Q: What does GGA-PBEsol give for monoclinic GaAl3As3Sb (No. 8)?
A: The bulk modulus B is 66 GPa.

Q: What does HLE17 give for orthorhombic Mn3HgS3Te (No. 25) (with the lattice vectors of Mg3HgS3Te)?
A: The total magnetic moment per atom is 1.88 μB/atom.

Q: What does r2SCAN-L give for cubic MnIrCoGe (No. 216) (at p = 9 GPa)?
A: The total magnetic moment per atom is 1.25 μB/atom.

Task: estimate the GGA-PBEsol result for orthorhombic In2S2Te (No. 71).
Answer: bulk modulus B 41 GPa